Computed values

Ni3Ga3Ge2 [R3m], (10-14) surface, no spin / r2SCAN meta-GGA / E<sub>surf</sub>: 1.1 J m⁻²
HfOS [P2<sub>1</sub>3, #198], (110) slab / r2SCAN+rVV10 / E<sub>surf</sub>: 1.2 J m⁻²
Hf<sub>2</sub>ZrOs<sub>4</sub>Ir<sub>2</sub>Al<sub>2</sub>Si [P-3m1, #164], (10-14) slab / r2SCAN meta-GGA / E<sub>surf</sub>: 2.5 J m⁻²
HfSn<sub>2</sub>O<sub>6</sub> [Pmmm, #47], (113) slab / r2SCAN meta-GGA / E<sub>surf</sub>: 1.7 J m⁻²
Lu<sub>12</sub>Zr<sub>11</sub>PO<sub>41</sub>N [Cm, #8], (211) slab / r2SCAN meta-GGA (remark: perhaps lowered by a distortion) / E<sub>surf</sub>: 1.3 J m⁻²
La<sub>3</sub>P<sub>2</sub>N [Pnma, #62], (013) slab / r2SCAN meta-GGA / E<sub>surf</sub>: 0.7 J m⁻²
La<sub>3</sub>Bi<sub>5</sub>O<sub>12</sub> [I-43m, #217], (100) slab / r2SCAN meta-GGA / E<sub>surf</sub>: 0.7 J m⁻²
Al<sub>3</sub>F<sub>11</sub> [I4<sub>1</sub>/amd, #141], (001) slab / r2SCAN meta-GGA (remark: perhaps lowered by a distortion) / E<sub>surf</sub>: 1.9 J m⁻²
ZrInAl<sub>2</sub> [I4/mmm, #139], (110) slab / r2SCAN meta-GGA / E<sub>surf</sub>: 1.3 J m⁻²
Zr2RhPt7 [Cmmm], (010) surface / r2SCAN meta-GGA / E<sub>surf</sub>: 1.7 J m⁻²
GeSe [Pnnm, #58], (110) slab / r2SCAN+D4 / E<sub>surf</sub>: 0.3 J m⁻²
W<sub>2</sub>Tc<sub>3</sub> [P4<sub>2</sub>/mnm, #136], (210) slab / r2SCAN meta-GGA / E<sub>surf</sub>: 3.2 J m⁻²
BiCuCl<sub>2</sub>F<sub>2</sub> [C2/c, #15], (011) slab / r2SCAN meta-GGA / E<sub>surf</sub>: 0.1 J m⁻²
pyrite-type PtBi<sub>2</sub> [Pa-3, #205], (100) slab / r2SCAN+rVV10 / E<sub>surf</sub>: 0.8 J m⁻²
CsAg<sub>7</sub>Bi<sub>8</sub>F<sub>32</sub> [Imm2, #44], (112) slab / r2SCAN meta-GGA / E<sub>surf</sub>: 0.3 J m⁻²
BaLaAlTiO<sub>6</sub> [F-43m, #216], (211) slab / r2SCAN meta-GGA / E<sub>surf</sub>: 1.2 J m⁻²